Ac(OH)3 [#176] / HSE / calculated minimum direct band gap: 5.06 eV / calculated band gap with SOC: 5.02 eV / calculated SOC-corrected minimum direct gap: 5.02 eV
GdCuOTe [#129] / r²SCAN / cell volume per atom: 19.0 Å³ per atom
Cu2MnGaS4 [#121] / r²SCAN / magnetisation μ0M: 0.31 T / electron spin polarisation at εF: 100 %
BaUTaO6 [#163] / r²SCAN+U / abs(m_spin) on U (SOC): 0.83 Bohr magnetons / net μ_spin (SOC): 0.93 μB per formula unit
ZrPd4Al3 [#166] / r²SCAN / bandwidth of hyperbolic dispersion: 0.00 eV / average interband dielectric loss factor ε″ over the 800–2500 nm band: 35
EuNi2B2C [#139] / r²SCAN / absolute value of eQV_zz/h at the boron nucleus: 1.29 MHz / highest pure quadrupole resonance frequency of boron: 0.646 MHz / main component Vzz of the EFG tensor at C: -2.08 ×10²¹ V/m² / asymmetry parameter η of the C EFG tensor: 0.02
Y4PdSn3 [#25] / r²SCAN / ratio of absorption cross-section to particle volume for a small sphere suspended in water at wavelengths of 400 to 700 nm: 18 μm²/μm³ / ratio of absorption cross-section to particle volume for a small sphere suspended in water at wavelengths of 700 to 1350 nm: 7.1 μm²/μm³
Cs2Mg3Br8 [#12] / r²SCAN+rVV10 / electron band mass: 0.40 m_0
RuSe [#129] / r²SCAN+rVV10 / calculated energy gap: 0.00 eV
BiXeF7 [#14] / r²SCAN+rVV10 / energy above the convex hull: 51 meV atom⁻¹ / cohesive energy: 2.54 eV per atom / theoretical density: 5.20 g/cc / formation energy per atom including spin-orbit coupling: -1.516 eV per atom
K2FePt2O6 [#12] / r²SCAN+U / electron band mass: 1.90 m_0
CaCoAuP [#129] / r²SCAN / Drude plasma frequency: 4.23 eV / root-mean-square Fermi velocity: 5.06 ×10⁵ m/s / electrical resistivity times electron MFP: 15.7 ×10⁻¹⁶ Ω m² / ωp,min: 1.97 eV / largest intraband plasma frequency: 4.99 eV / ρλ product along the best axis: 11.7 ×10⁻¹⁶ Ω m²
KNiAu3(CN)6 [#149] / r²SCAN / calculated energy gap: 2.25 eV
Sr4LaMn5O13 [#6] / r²SCAN+U / ΔE to next VB (same spin): 0.52 eV
Sc6UO12 [#148] / r²SCAN / elastic constant C11: 262 GPa / elastic constant C12: 139 GPa / elastic constant C13: 109 GPa / elastic constant C33: 284 GPa / elastic constant C44: 84.5 GPa / elastic constant C14: -24.0 GPa
RbAg2Br4 [P42/mmc] / r²SCAN+rVV10 / VLT (10 nm film): 92 % / bandwidth of hyperbolic dispersion: 0.78 eV / average interband dielectric loss factor ε″ over the 800–2500 nm band: 0.01